DFT results

At the r²SCAN molecular dynamics level, the recoil ejection of Al from the surface of surface obtained by adding 3.6 O atoms per nm² to bare Al(111) (outward kick perpendicular to the surface on the Al atom (6 Al-Al plus 2 Al-O surface bonds, 0.61 Å below the top atom), 0.83 nm² supercell at 0 K, one trajectory after 6.779 eV recoil) shows a force pulling the Al back (at 7.82 fs) of 0.81 eV/Å, a force pulling the Al back (at 15.87 fs) of 0.96 eV/Å, a force pulling the Al back (at 22.83 fs) of 1.80 eV/Å, a force pulling the Al back (at 31.91 fs) of 2.15 eV/Å, a force pulling the Al back (at 42.25 fs) of 2.04 eV/Å and a force pulling the Al back (at 52.24 fs) of 1.74 eV/Å.